{"compound": "RbAuCdS2", "space_group": "Pcca", "system": "(001) surface, 3.5 Å film", "method": "DFT-PBEsol", "VBM depth below vacuum [eV]": 4.93}
{"compound": "(100)-oriented Ni2Ge3O8 surface", "space_group": "C2/m", "system": "9.4 Å film", "method": "DFT (LDA)", "VBM depth below vacuum [eV]": 5.57}
{"compound": "(0001)-oriented YAgSSe surface", "space_group": "R-3m", "system": "10.9 Å film", "method": "DFT-PBEsol", "VBM depth below vacuum [eV]": 6.15}
{"compound": "orthorhombic CaZrO3", "space_group": "Pnma", "system": "(001) surface, 8.3 Å film", "method": "vdW-DF2", "VBM depth below vacuum [eV]": 6.03}
{"compound": "tantalum vanadium oxide Ta2VO6", "space_group": "C2/m", "system": "(010) surface, 5.6 Å film", "method": "DFT-PBEsol", "VBM depth below vacuum [eV]": 2.81}
{"compound": "(100)-oriented Ag3BrI2 surface", "space_group": "Imm2", "system": "11.3 Å film", "method": "DFT-PBEsol", "VBM depth below vacuum [eV]": 5.77}
{"compound": "cesium palladium chloride CsPdCl3", "space_group": "Ibam", "system": "(010) surface, 13.6 Å film", "method": "DFT (LDA)", "VBM depth below vacuum [eV]": 5.64}
{"compound": "InGeS3", "space_group": "C2/m", "system": "sheet, 2 layers", "method": "rVV10", "VBM depth below vacuum [eV]": 6.08}
{"compound": "KAuCl2", "space_group": "C2/m", "system": "(100) surface, 12.2 Å film", "method": "hybrid DFT (HSE06)", "VBM depth below vacuum [eV]": 7.21}
{"compound": "lithium barium arsenide Li2BaAs2", "space_group": "I4/mmm", "system": "(100) surface, 11.2 Å film", "method": "TM", "VBM depth below vacuum [eV]": 2.71}
{"compound": "(100)-oriented GaAl4P2As3 surface", "space_group": "I-4m2", "system": "5.9 Å film", "method": "DFT-PBEsol", "VBM depth below vacuum [eV]": 5.40}
{"compound": "InGa2AlO6", "space_group": "C2/c", "system": "(010) surface, 9.0 Å film", "method": "DFT-PBEsol", "VBM depth below vacuum [eV]": 6.68}
{"compound": "(11-20)-oriented InBP2 surface", "space_group": "P3m1", "system": "9.0 Å film", "method": "rMS-RPBEl", "VBM depth below vacuum [eV]": 4.74}
{"compound": "yttrium cobalt manganese oxide Y2CoMnO6", "space_group": "P21/c", "system": "(010) surface, 5.6 Å film", "method": "hybrid DFT (HSE06)", "VBM depth below vacuum [eV]": 6.57}
{"compound": "(100)-oriented Zn2NBr surface", "space_group": "Pna21", "system": "15.5 Å film", "method": "DFT-PBEsol", "VBM depth below vacuum [eV]": 5.72}
{"compound": "In5AsSb4", "space_group": "Imm2", "system": "(010) surface, 11.4 Å film", "method": "DFT-PBEsol", "VBM depth below vacuum [eV]": 4.59}
{"compound": "(11-20)-oriented La2AsSb surface", "space_group": "P63/mmc", "system": "6.6 Å film", "method": "HISS", "remark": "doubtful: this k-mesh is coarse for a metal", "VBM depth below vacuum [eV]": 3.82}
{"compound": "(111)-oriented intermetallic Ra2Sn surface", "space_group": "Fm-3m", "system": "9.8 Å film", "method": "HSEsol", "VBM depth below vacuum [eV]": 2.25}
{"compound": "sodium lithium telluride NaLiTe", "space_group": "Pnma", "system": "(010) surface, 6.8 Å film", "method": "hybrid DFT (HSE06)", "VBM depth below vacuum [eV]": 5.27}
{"compound": "lanthanum gold sulfide La3AuS6", "space_group": "P-1", "system": "(110) surface, 3.6 Å film", "method": "DFT (r2SCAN)", "VBM depth below vacuum [eV]": 5.44}
{"compound": "MgCdZn4O6", "space_group": "C2/m", "system": "(100) surface, 6.5 Å film", "method": "DFT (r2SCAN)", "VBM depth below vacuum [eV]": 5.55}
{"compound": "In2Ga6Se7S", "space_group": "Cm", "system": "ultrathin sheet, 2 layers", "method": "r2SCAN+D3(BJ)", "remark": "doubtful", "VBM depth below vacuum [eV]": 5.73}
{"compound": "potassium copper chloride KCuCl2", "space_group": "R-3m", "system": "(11-20) surface, 9.7 Å film", "method": "DFT (r2SCAN)", "VBM depth below vacuum [eV]": 5.30}
{"compound": "indium gallium aluminum oxide InGaAl2O6", "space_group": "C2/c", "system": "(001) surface, 5.2 Å film", "method": "hybrid DFT (HSE06)", "VBM depth below vacuum [eV]": 7.68}